rhombohedral LiMnF3 (R-3, no. 148), ε_biax = -1.5% in the (11-20) plane by DFT-r2SCAN → lattice constant c 13.67 Å, density 3.664 g/cm³, mean distance to the nearest neighbour 1.979 Å, shortest distance from Li to its first shell of neighbours 1.947 Å, longest distance from Li to its first shell of neighbours 2.145 Å, strain normal to the (11-20) plane 1.556 %